| Crystal | Symmetry | Method | B0 [GPa] |
|---|---|---|---|
| tetragonal Cd2GePbP4 | #82 | SevenNet-0 (machine-learned potential) | 48 |